Computed values

DFT-r2SCAN gives Li3Ba2NbN4 [C2/c] an average phonon frequency of the Li atoms of 389 cm-1, an average phonon frequency of the Ba atoms of 94 cm-1, an average phonon frequency of the Nb atoms of 268 cm-1 and an average phonon frequency of the N atoms of 400 cm-1.
DFT-r2SCAN predicts that orthorhombic CaZrO<sub>3</sub> [Pnma] has an average phonon frequency of the Ca atoms of 206 cm-1, an average phonon frequency of the Zr atoms of 228 cm-1 and an average phonon frequency of the O atoms of 395 cm-1.
r²SCAN+U gives Co(BF<sub>4</sub>)F [C2/c] an average phonon frequency of the Co atoms of 207 cm-1, an average phonon frequency of the B atoms of 902 cm-1 and an average phonon frequency of the F atoms of 347 cm-1.
r²SCAN+rVV10 gives Rb<sub>6</sub>I<sub>5</sub> [C2/m] an average phonon wavenumber of 58 cm-1, a Θ<sub>D</sub> from the first moment of the phonon DOS of 112 K, a maximum phonon gap width Δω<sub>max</sub> of 0 cm-1, an energy of zero-point lattice vibrations of 10.8 meV per atom and a c<sub>v</sub> at 298 K of 0.237 J g⁻¹ K⁻¹.
r²SCAN+U gives LiGaV<sub>4</sub>O<sub>8</sub> [I-4] an average phonon frequency of the Li atoms of 424 cm-1, an average phonon frequency of the Ga atoms of 242 cm-1, an average phonon frequency of the V atoms of 293 cm-1 and an average phonon frequency of the O atoms of 470 cm-1.
r²SCAN+rVV10 gives IOF3 [P212121] an average phonon frequency of the I atoms of 207 cm-1, an average phonon frequency of the O atoms of 434 cm-1 and an average phonon frequency of the F atoms of 279 cm-1.
r²SCAN+U predicts that Mn(AsF<sub>6</sub>)<sub>2</sub> [I-42d] has an average phonon frequency of the Mn atoms of 176 cm-1, an average phonon frequency of the As atoms of 347 cm-1 and an average phonon frequency of the F atoms of 350 cm-1.
r²SCAN+rVV10 predicts that Ba<sub>6</sub>Te<sub>5</sub>S [C2/m] has an average phonon frequency of the Ba atoms of 82 cm-1, an average phonon frequency of the Te atoms of 85 cm-1 and an average phonon frequency of the S atoms of 147 cm-1.